Relaxed structures from a DFT study of interstitial H near the interface of SiO2 on Si(001)

They can include metastable forms and reference structures, such as a clean host or a free molecule. Learned potentials proposed many of the starting structures, and made any amorphous part.

A periodic cell (H7O86Si166, charge -1), relaxed in r2SCAN:
259
Lattice="12.1738 0 0 0 12.1738 0 -0.3008 0.1299 29.8115" pbc="T T T"
O 5.988 6.072 0.093
Si 9.376 11.25 0.106
O 3.831 1.39 0.202
Si 2.482 8.946 0.397
Si 2.281 0.922 0.534
O 10.439 10.094 0.473
Si 4.498 5.554 0.632
Si 11.745 7.68 0.628
Si 7.132 10.567 0.625
Si 5.309 1.922 0.694
Si 11.926 3.91 0.723
Si 7.476 6.618 0.668
Si 9.579 3.286 0.889
O 9.891 0.311 1.001
Si 2.344 10.981 1.673
Si 3.536 7.341 1.821
Si 6.132 0.081 1.922
Si 1.134 2.435 1.94
Si 7.221 8.59 1.929
Si 10.927 9.435 1.92
Si 8.43 4.967 2.029
Si 12.12 5.87 1.975
Si 4.84 3.738 2.062
Si 9.679 1.397 2.214
Si 4.191 11.561 3.144
Si 5.343 8.011 3.239
Si 0.534 10.42 3.159
Si 2.937 3.14 3.308
Si 1.781 6.642 3.255
Si 9.059 9.098 3.327
Si 7.822 0.693 3.431
Si 11.599 1.784 3.442
Si 6.659 4.287 3.407
Si 10.264 5.559 3.38
Si 1.141 8.552 4.539
Si 3.561 1.222 4.56
Si 6.009 6.181 4.641
Si 4.768 9.806 4.628
Si 10.892 3.682 4.687
Si 2.382 4.917 4.716
Si 8.459 10.967 4.669
Si -0.032 12.113 4.718
Si 7.219 2.485 4.787
Si 9.668 7.347 4.756
Si 1.793 0.613 6.017
Si 5.346 1.837 6.021
Si 0.538 4.307 6.04
Si 4.215 5.53 6.038
Si 11.538 7.976 6.016
Si 2.944 9.159 5.972
Si 6.61 10.373 6.011
Si 10.279 11.563 6.046
Si 9.08 3.078 6.076
Si 7.817 6.742 6.057
Si 9.687 1.238 7.399
Si 1.154 2.459 7.369
Si 4.786 3.678 7.384
Si 8.444 4.909 7.411
Si -0.053 6.137 7.382
Si 3.58 7.356 7.378
Si 7.22 8.565 7.41
Si 10.893 9.761 7.418
Si 2.368 10.969 7.38
Si 5.999 12.197 7.381
Si 7.84 0.642 8.732
Si 2.963 3.084 8.745
Si 10.293 5.525 8.739
Si 1.764 6.731 8.748
Si 4.179 11.577 8.747
Si 11.509 1.866 8.754
Si 6.612 4.278 8.756
Si 5.4 7.946 8.766
Si 9.058 9.149 8.773
Si 0.542 10.398 8.761
Si -0.062 0.057 10.126
Si 3.564 1.249 10.095
Si 7.24 2.462 10.11
Si 10.911 3.707 10.117
Si 2.381 4.907 10.119
Si 5.998 6.1 10.129
Si 9.661 7.302 10.125
Si 1.137 8.553 10.098
Si 4.788 9.771 10.117
Si 8.449 11.003 10.103
Si 5.397 1.847 11.44
Si 1.756 0.657 11.5
Si 9.069 3.103 11.465
Si 0.577 4.299 11.495
Si 4.174 5.521 11.522
Si 7.841 6.676 11.488
Si 11.492 7.931 11.464
Si 2.953 9.147 11.455
Si 6.616 10.407 11.451
Si 10.275 11.623 11.468
Si 7.201 8.544 12.745
Si 9.687 1.299 12.825
Si 4.815 3.654 12.827
Si -0.012 6.133 12.848
Si 10.857 9.765 12.789
Si 2.357 10.965 12.8
Si 5.972 12.22 12.828
Si 1.19 2.49 12.9
Si 8.448 4.862 12.915
Si 3.566 7.375 12.877
Si 7.817 0.745 14.136
Si 8.978 9.209 14.091
Si 0.523 10.316 14.128
Si 11.502 1.895 14.228
Si 10.355 5.504 14.191
Si 5.408 8.066 14.158
Si 4.175 11.482 14.178
Si 3.066 3.036 14.272
Si 6.566 4.238 14.279
Si 1.764 6.753 14.3
Si 5.93 6.195 15.45
Si 9.618 7.376 15.398
Si 8.334 11.066 15.416
Si -0.096 12.14 15.439
Si 3.612 1.121 15.579
Si 2.503 4.909 15.601
Si 4.607 9.691 15.632
Si 7.133 2.381 15.727
Si 10.922 3.704 15.658
Si 1.001 8.561 15.655
Si 7.872 6.559 16.64
Si 6.367 10.848 16.69
Si 10.24 11.429 16.699
Si 1.814 0.174 16.778
Si 11.114 8.424 16.839
Si 8.863 3.533 16.877
Si 0.692 4.343 16.939
Si 5.54 1.008 16.967
Si 4.266 5.668 17.006
O 8.264 5.042 17.129
O 10.618 9.926 17.233
O 2.513 10.967 17.325
O 0.394 5.82 17.57
Si 1.988 9.435 17.58
H 4.769 4.471 17.751
H 10.008 0.139 17.875
O 7.78 7.571 17.919
O 1.232 0.857 18.147
O 6.878 10.134 18.113
O 1.083 3.439 18.254
O 9.184 3.058 18.421
O 11.184 7.794 18.357
O 2.984 8.498 18.474
H 0.846 9.624 18.507
Si 4.106 7.355 18.695
Si 11.661 6.333 18.804
Si 7.001 8.676 18.794
O 10.379 5.382 18.949
Si 1.606 2.131 19.045
O 5.508 8.102 19.038
Si 4.638 1.337 19.177
O 3.218 2.172 19.246
Si 9.662 4.09 19.581
O 4.381 12.021 19.821
O 0.376 6.346 20.138
O 3.73 6.64 20.141
O 5.653 2.135 20.174
O 7.84 8.828 20.173
O 0.816 1.972 20.457
O 10.755 3.357 20.482
O 8.427 4.611 20.457
H 2.165 11.015 20.553
O 6.101 5.707 20.797
H 2.398 7.974 21.025
Si 3.492 11.386 21.037
O 8.032 1.472 21.076
O 8.724 11.14 21.131
O 10.625 0.834 21.158
Si 11.56 2.168 21.18
Si 4.728 6.327 21.384
Si 6.572 2.019 21.496
Si 7.287 4.905 21.533
Si 8.126 9.685 21.507
Si 9.129 0.43 21.649
Si 0.548 6.933 21.626
O 1.728 8.03 21.715
O 4.213 10.084 21.675
O 6.74 3.5 22.132
O 11.338 7.631 22.064
O 3.359 0.332 22.208
O 5.071 7.678 22.198
O 4.05 5.21 22.333
O 6.732 9.801 22.309
O 9.201 9.01 22.491
O 5.88 1.056 22.616
O 0.82 5.663 22.6
Si 5.244 9.239 22.573
O 11.796 2.643 22.712
O 7.787 5.825 22.774
Si 4.359 1.112 23.199
O 3.916 2.659 23.19
O 9.989 4.572 23.193
Si 10.398 8.229 23.212
O 9.036 0.53 23.268
Si 3.906 4.209 23.589
Si 11.021 3.509 23.837
Si 8.972 5.644 23.858
Si 1.104 5.305 24.142
O 9.748 7.036 24.108
O 11.285 9.157 24.209
O 4.991 9.414 24.177
O 2.482 4.499 24.287
O 11.314 0.233 24.452
Si 9.865 0.934 24.584
O 4.276 0.426 24.675
O 10.121 2.522 24.744
O -0.067 4.329 24.712
O 5.068 4.484 24.693
O 1.159 6.671 24.991
O 1.717 11.984 24.952
O 4.825 7.034 25.119
O 8.415 5.099 25.266
Si 5.448 8.493 25.432
O 7.076 8.488 25.588
Si 0.24 12.152 25.594
Si 3.109 12.264 25.747
Si 11.19 9.375 25.82
O 9.084 0.447 25.891
Si 4.968 5.607 25.855
O 9.601 9.424 26.096
O -0.227 10.745 26.289
Si 1.134 7.368 26.447
O 2.276 8.514 26.483
O 0.336 1.312 26.552
O 11.879 8.127 26.61
Si 8.082 9.26 26.607
O 2.933 1.386 26.716
Si 7.77 5.069 26.739
O 6.303 5.744 26.746
O 3.326 10.995 26.722
O 3.699 5.248 26.768
O 7.467 10.749 26.8
O 4.833 8.96 26.862
O 7.473 3.547 27.178
Si 3.339 9.467 27.242
Si 8.292 12.091 27.173
Si 1.581 1.919 27.444
O 1.772 3.54 27.604
O 1.393 6.196 27.556
O 7.282 1.03 27.747
Si 2.49 5.002 27.8
O 8.751 5.87 27.756
O 8.173 8.464 28.01
Si 7.299 2.51 28.397
O 9.336 11.722 28.351
Si 8.75 7.151 28.786
O 3.035 9.368 28.83
O 1.293 1.202 28.871
H -0.153 4.281 29.123
O 5.906 2.607 29.232
H 6.047 10.483 29.191
O 8.576 2.79 29.34
O 3.162 5.163 29.268
O 10.28 7.43 29.313
O 0.684 8.456 29.803

A periodic cell (H7O86Si166, charge -1), relaxed in r2SCAN:
259
Lattice="12.1738 0 0 0 12.1738 0 -0.3008 0.1299 29.8115" pbc="T T T"
O 5.97 6.077 0.096
Si 9.355 11.256 0.114
O 3.807 1.398 0.203
Si 2.458 8.958 0.402
Si 2.257 0.931 0.537
O 10.417 10.097 0.476
Si 4.481 5.56 0.635
Si 11.725 7.684 0.63
Si 7.111 10.573 0.63
Si 5.284 1.932 0.696
Si 11.906 3.916 0.728
Si 7.457 6.624 0.671
Si 9.558 3.293 0.891
O 9.876 0.316 1.007
Si 2.321 10.99 1.678
Si 3.516 7.348 1.819
Si 6.11 0.09 1.921
Si 1.114 2.442 1.946
Si 7.202 8.595 1.931
Si 10.907 9.438 1.922
Si 8.411 4.973 2.032
Si 12.1 5.875 1.979
Si 4.817 3.745 2.069
Si 9.66 1.404 2.216
Si 4.171 11.57 3.145
Si 5.322 8.017 3.239
Si 0.513 10.424 3.162
Si 2.916 3.149 3.315
Si 1.763 6.648 3.256
Si 9.039 9.101 3.329
Si 7.802 0.699 3.431
Si 11.579 1.79 3.446
Si 6.64 4.292 3.409
Si 10.246 5.563 3.384
Si 1.123 8.557 4.541
Si 3.542 1.229 4.563
Si 5.989 6.187 4.641
Si 4.749 9.813 4.627
Si 10.873 3.687 4.692
Si 2.361 4.926 4.722
Si 8.44 10.971 4.667
Si 12.124 12.118 4.721
Si 7.202 2.49 4.787
Si 9.65 7.351 4.758
Si 1.777 0.617 6.019
Si 5.329 1.844 6.021
Si 0.517 4.314 6.046
Si 4.198 5.538 6.04
Si 11.52 7.977 6.017
Si 2.928 9.164 5.972
Si 6.593 10.378 6.009
Si 10.26 11.565 6.045
Si 9.061 3.082 6.078
Si 7.796 6.745 6.057
Si 9.671 1.239 7.397
Si 1.14 2.463 7.37
Si 4.771 3.685 7.384
Si 8.422 4.913 7.413
Si 12.097 6.143 7.391
Si 3.563 7.363 7.379
Si 7.202 8.57 7.407
Si 10.878 9.762 7.416
Si 2.354 10.973 7.382
Si 5.983 12.203 7.378
Si 7.824 0.646 8.73
Si 11.492 1.869 8.749
Si 2.952 3.089 8.744
Si 10.262 5.534 8.746
Si 1.749 6.733 8.748
Si 4.171 11.577 8.749
Si 6.594 4.283 8.762
Si 5.387 7.95 8.767
Si 9.042 9.15 8.77
Si 0.528 10.396 8.758
Si -0.076 0.058 10.116
Si 3.559 1.251 10.091
Si 7.233 2.465 10.111
Si 10.895 3.711 10.107
Si 2.367 4.91 10.118
Si 5.978 6.106 10.136
Si 9.637 7.315 10.138
Si 1.118 8.552 10.097
Si 4.776 9.77 10.123
Si 8.438 11.005 10.096
Si 5.393 1.849 11.443
Si 1.744 0.662 11.481
Si 9.059 3.116 11.466
Si 0.551 4.316 11.479
Si 4.16 5.524 11.528
Si 7.811 6.687 11.507
Si 11.48 7.918 11.467
Si 2.947 9.117 11.453
Si 6.614 10.403 11.453
Si 10.258 11.634 11.459
Si 9.677 1.312 12.823
Si 4.808 3.653 12.827
Si 7.179 8.557 12.786
Si 10.835 9.771 12.765
Si 2.332 10.951 12.761
Si 5.995 12.22 12.825
Si 1.174 2.504 12.862
Si 8.449 4.877 12.925
Si 0.023 6.141 12.857
Si 3.466 7.33 12.903
Si 5.355 7.978 14.148
Si 8.989 9.204 14.115
Si 0.505 10.317 14.095
Si 4.153 11.504 14.124
Si 7.824 0.758 14.164
Si 11.498 1.921 14.206
Si 3.062 2.953 14.222
Si 10.372 5.533 14.18
Si 6.574 4.23 14.276
Si 1.789 6.536 14.389
Si 9.735 7.421 15.442
Si 8.374 11.074 15.434
Si -0.092 12.165 15.398
Si 5.996 6.186 15.467
Si 1.076 8.508 15.522
Si 3.604 1.07 15.575
Si 10.944 3.735 15.634
Si 4.785 9.761 15.566
Si 7.145 2.405 15.758
Si 2.763 4.37 16.049
Si 7.951 6.608 16.642
Si 10.296 11.446 16.709
Si 1.789 0.121 16.779
Si 2.813 9.361 16.813
Si 6.449 10.941 16.782
H 3.244 3.159 16.916
Si 8.905 3.572 16.883
Si 11.292 8.478 16.871
Si 5.511 1.057 16.992
Si 0.681 4.273 17.02
O 8.318 5.087 17.136
Si 4.468 5.609 17.127
O 10.763 9.972 17.251
O 2.31 10.835 17.318
O 0.411 5.782 17.587
H 10.048 0.158 17.879
H 5.21 4.596 17.944
O 7.788 7.616 17.92
O 1.278 0.813 18.165
O 3.055 8.454 18.179
O 6.928 10.188 18.181
O 9.249 3.119 18.427
O 0.845 3.374 18.396
O 11.357 7.85 18.385
Si 4.162 7.367 18.675
Si 11.734 6.354 18.83
Si 7.031 8.706 18.829
O 10.402 5.471 19.024
Si 1.537 2.094 19.098
O 5.52 8.183 19.057
Si 4.564 1.375 19.2
O 3.146 2.201 19.331
Si 9.686 4.15 19.605
O 4.322 12.039 19.808
O 3.708 6.756 20.145
O 5.6 2.158 20.183
O 0.448 6.358 20.167
O 7.866 8.821 20.211
O 8.405 4.645 20.439
O 0.762 1.877 20.511
O 10.745 3.394 20.532
H 2.129 11.002 20.577
O 6.067 5.75 20.799
Si 3.455 11.399 21.042
O 7.977 1.488 21.078
H 2.411 7.976 21.118
O 10.559 0.857 21.181
Si 11.517 2.171 21.216
O 8.681 11.159 21.151
Si 4.694 6.372 21.389
Si 6.526 2.052 21.499
Si 7.265 4.941 21.517
Si 8.117 9.698 21.542
Si 9.069 0.453 21.669
Si 0.543 6.946 21.659
O 4.204 10.111 21.682
O 1.733 8.028 21.802
O 6.708 3.538 22.116
O 11.323 7.659 22.05
O 3.325 0.352 22.205
O 5.043 7.7 22.231
O 3.992 5.243 22.31
O 6.716 9.803 22.329
O 9.198 9.047 22.533
O 5.841 1.093 22.627
O 0.755 5.67 22.637
Si 5.221 9.263 22.592
O 11.764 2.637 22.751
O 7.775 5.852 22.762
Si 4.315 1.143 23.197
O 3.872 2.691 23.171
O 9.96 4.572 23.205
Si 10.396 8.24 23.222
O 8.976 0.558 23.287
Si 3.862 4.241 23.571
Si 10.988 3.513 23.865
Si 8.95 5.657 23.855
O 9.745 7.038 24.104
Si 1.059 5.312 24.173
O 11.291 9.15 24.228
O 4.966 9.444 24.195
O 2.446 4.518 24.289
O 11.263 0.24 24.465
Si 9.817 0.949 24.6
O 4.229 0.459 24.673
O -0.103 4.33 24.747
O 5.032 4.52 24.667
O 10.079 2.533 24.773
O 1.12 6.677 25.023
O 1.673 12.006 24.952
O 4.788 7.061 25.134
O 8.377 5.12 25.261
Si 5.419 8.515 25.446
O 7.047 8.497 25.598
Si 0.198 12.168 25.601
Si 3.067 12.284 25.746
Si 4.932 5.623 25.849
Si 11.169 9.384 25.835
O 9.04 0.457 25.905
O 9.574 9.435 26.088
O -0.257 10.759 26.301
Si 1.105 7.382 26.473
O 2.25 8.527 26.495
O 0.296 1.327 26.56
O 11.852 8.144 26.642
Si 8.059 9.268 26.612
O 2.893 1.401 26.719
Si 7.737 5.076 26.736
O 6.267 5.744 26.742
O 3.29 11.012 26.714
O 3.664 5.252 26.76
O 7.438 10.753 26.813
O 4.807 8.985 26.876
O 7.449 3.552 27.176
Si 3.31 9.488 27.247
Si 8.256 12.097 27.188
Si 1.543 1.933 27.451
O 1.737 3.554 27.61
O 1.373 6.212 27.583
O 7.247 1.035 27.766
Si 2.466 5.011 27.806
O 8.719 5.877 27.754
O 8.16 8.472 28.013
Si 7.272 2.522 28.401
O 9.309 11.729 28.358
Si 8.729 7.155 28.787
O 3.007 9.395 28.836
O 1.262 1.214 28.877
H -0.17 4.285 29.129
O 5.88 2.628 29.237
H 6.03 10.488 29.194
O 8.552 2.801 29.342
O 3.151 5.162 29.269
O 10.26 7.428 29.315
O 0.662 8.464 29.806

A periodic cell (H7O86Si166, charge +1), relaxed in HSE06:
259
Lattice="12.1738 0 0 0 12.1738 0 -0.3008 0.1299 29.8115" pbc="T T T"
O 0.975 8.33 0.035
O 5.983 6.079 0.132
Si 9.372 11.26 0.134
O 3.819 1.374 0.255
Si 2.466 8.955 0.428
O 10.43 10.105 0.507
Si 2.267 0.923 0.568
Si 5.297 1.912 0.723
Si 4.495 5.558 0.653
Si 7.47 6.623 0.692
Si 11.734 7.682 0.654
Si 7.13 10.57 0.651
Si 11.909 3.909 0.763
Si 9.565 3.291 0.923
O 9.876 0.317 1.034
Si 2.326 10.982 1.705
Si 3.524 7.342 1.839
Si 6.119 0.073 1.948
Si 7.21 8.593 1.95
Si 10.914 9.435 1.941
Si 1.118 2.434 1.972
Si 12.106 5.872 2.003
Si 4.826 3.737 2.079
Si 8.418 4.973 2.057
Si 9.662 1.4 2.24
Si 0.52 10.416 3.181
Si 4.177 11.557 3.161
Si 2.924 3.143 3.326
Si 1.771 6.64 3.271
Si 5.329 8.011 3.252
Si 9.044 9.092 3.344
Si 6.645 4.285 3.421
Si 10.252 5.558 3.401
Si 7.806 0.688 3.452
Si 11.585 1.781 3.464
Si 3.548 1.22 4.566
Si 5.992 6.18 4.647
Si 1.128 8.547 4.55
Si 4.752 9.802 4.638
Si 10.878 3.679 4.698
Si 2.366 4.917 4.731
Si 8.443 10.959 4.678
Si 12.125 12.106 4.733
Si 7.204 2.483 4.797
Si 9.653 7.343 4.77
Si 1.782 0.608 6.017
Si 5.33 1.834 6.022
Si 0.52 4.304 6.048
Si 4.203 5.529 6.042
Si 11.524 7.97 6.021
Si 2.93 9.153 5.976
Si 6.594 10.367 6.013
Si 10.26 11.554 6.05
Si 9.066 3.073 6.078
Si 7.799 6.736 6.061
Si 9.667 1.228 7.392
Si 1.14 2.451 7.362
Si 4.773 3.675 7.378
Si 8.426 4.902 7.408
Si 12.098 6.134 7.386
Si 3.564 7.352 7.377
Si 7.2 8.559 7.406
Si 10.874 9.752 7.414
Si 2.354 10.963 7.376
Si 5.984 12.194 7.375
Si 7.821 0.636 8.723
Si 11.492 1.852 8.732
Si 2.951 3.074 8.73
Si 6.597 4.268 8.748
Si 10.266 5.522 8.738
Si 1.749 6.723 8.739
Si 0.524 10.39 8.745
Si 4.168 11.57 8.736
Si 5.385 7.937 8.76
Si 9.036 9.144 8.764
Si -0.087 0.043 10.101
Si 3.553 1.24 10.076
Si 7.229 2.454 10.099
Si 10.893 3.69 10.085
Si 2.362 4.894 10.097
Si 5.983 6.088 10.116
Si 9.627 7.303 10.119
Si 1.113 8.546 10.077
Si 4.78 9.766 10.103
Si 8.432 10.998 10.089
Si 5.387 1.833 11.424
Si 9.062 3.095 11.442
Si 11.464 7.929 11.435
Si 2.938 9.14 11.418
Si 6.604 10.401 11.443
Si 10.252 11.623 11.448
Si 1.735 0.644 11.456
Si 0.556 4.273 11.453
Si 4.164 5.487 11.493
Si 7.807 6.674 11.491
Si 9.674 1.299 12.806
Si 4.799 3.628 12.816
Si -0.062 6.102 12.78
Si 3.521 7.342 12.812
Si 7.186 8.553 12.758
Si 10.825 9.762 12.756
Si 2.324 10.954 12.754
Si 5.989 12.221 12.816
Si 1.155 2.461 12.852
Si 8.454 4.857 12.888
Si 7.823 0.749 14.141
Si 5.352 8 14.114
Si 8.979 9.196 14.101
Si 0.493 10.325 14.076
Si 4.133 11.545 14.115
Si 11.482 1.901 14.205
Si 3.037 2.951 14.219
Si 6.59 4.183 14.233
Si 10.344 5.511 14.18
Si 1.714 6.714 14.192
Si 6.048 6.186 15.381
Si 9.71 7.406 15.426
Si 8.374 11.069 15.408
Si -0.113 12.151 15.407
Si 2.386 4.835 15.472
Si 1.044 8.539 15.541
Si 4.78 9.781 15.537
Si 3.58 1.086 15.616
Si 10.903 3.713 15.634
Si 7.145 2.376 15.745
Si 4.365 5.251 16.632
Si 7.95 6.589 16.66
Si 6.452 10.937 16.746
Si 10.273 11.43 16.712
Si 1.756 0.11 16.796
Si 2.823 9.372 16.784
Si 8.873 3.553 16.89
Si 0.657 4.308 16.937
Si 11.249 8.458 16.87
Si 5.524 1.032 16.992
O 8.26 5.06 17.128
O 10.727 9.948 17.237
O 2.315 10.827 17.293
H 4.795 4.173 17.561
O 0.45 5.763 17.632
H 10.024 0.135 17.884
H 4.171 6.318 17.912
O 7.776 7.606 17.92
O 6.924 10.181 18.143
O 1.259 0.751 18.206
O 1.085 3.325 18.157
O 3.05 8.468 18.177
O 9.219 3.116 18.427
O 11.356 7.832 18.369
Si 11.727 6.346 18.846
Si 7.077 8.731 18.826
Si 4.121 7.545 18.896
Si 1.593 2.077 19.047
O 10.39 5.462 18.961
O 5.553 8.188 19.045
Si 4.606 1.301 19.218
O 3.205 2.159 19.238
Si 9.669 4.163 19.591
O 4.314 11.986 19.83
O 5.637 2.085 20.186
O 0.41 6.365 20.192
O 7.889 8.86 20.201
O 3.707 6.833 20.271
O 0.788 2.005 20.444
O 8.401 4.682 20.419
O 10.757 3.429 20.488
H 2.12 11.013 20.65
O 6.061 5.752 20.81
O 10.607 0.897 21.148
O 8.014 1.472 21.095
O 8.759 11.165 21.142
Si 3.459 11.386 21.101
Si 11.543 2.224 21.19
H 2.393 8.049 21.304
Si 6.56 2.021 21.514
Si 7.272 4.935 21.52
Si 4.739 6.381 21.491
Si 8.14 9.734 21.547
Si 9.135 0.461 21.672
Si 0.49 6.979 21.684
O 4.186 10.073 21.719
O 1.58 8.161 21.795
O 6.719 3.525 22.077
O 11.239 7.614 22.065
O 3.378 0.355 22.239
O 5.114 7.719 22.283
O 6.715 9.874 22.279
O 4.015 5.253 22.363
O 0.814 5.723 22.645
O 9.165 9.047 22.557
Si 5.258 9.292 22.636
O 5.877 1.091 22.657
O 11.781 2.692 22.715
O 7.761 5.827 22.774
Si 4.358 1.148 23.245
O 3.918 2.694 23.194
O 9.951 4.582 23.217
O 9.053 0.552 23.283
Si 10.353 8.23 23.253
Si 3.877 4.233 23.62
Si 11 3.534 23.858
Si 8.929 5.645 23.883
O 9.689 7.041 24.131
Si 1.084 5.331 24.182
O 11.275 9.13 24.233
O 5.03 9.462 24.23
O 2.446 4.497 24.291
O 11.321 0.258 24.477
Si 9.87 0.948 24.612
O 4.264 0.469 24.714
O -0.097 4.363 24.726
O 5.04 4.534 24.703
O 10.117 2.535 24.759
O 1.172 6.679 25.044
O 1.719 12.01 24.979
O 4.817 7.077 25.164
O 8.362 5.1 25.28
Si 5.454 8.525 25.493
O 7.075 8.506 25.644
Si 0.241 12.164 25.62
Si 3.1 0.114 25.788
Si 11.191 9.376 25.843
O 9.086 0.457 25.91
Si 4.944 5.639 25.885
O 9.604 9.427 26.12
O -0.227 10.749 26.289
Si 1.136 7.381 26.496
O 2.277 8.524 26.533
O 0.333 1.312 26.591
O 11.882 8.139 26.64
Si 8.093 9.277 26.65
O 3.315 11.012 26.747
O 2.923 1.401 26.759
Si 7.743 5.081 26.767
O 3.67 5.26 26.776
O 6.276 5.753 26.774
O 7.482 10.765 26.832
O 4.826 8.995 26.909
O 7.449 3.567 27.22
Si 8.3 12.11 27.2
Si 3.328 9.491 27.284
Si 1.569 1.931 27.483
O 1.757 3.552 27.636
O 1.387 6.207 27.601
O 7.291 1.05 27.764
Si 2.48 5.01 27.828
O 8.73 5.892 27.763
O 8.186 8.486 28.052
Si 7.289 2.52 28.429
O 9.334 11.742 28.384
Si 8.746 7.158 28.808
O 1.282 1.22 28.91
O 3.019 9.399 28.87
H -0.167 4.271 29.165
H 6.041 10.485 29.222
O 5.898 2.588 29.267
O 3.17 5.168 29.285
O 10.271 7.419 29.347
O 8.559 2.812 29.375
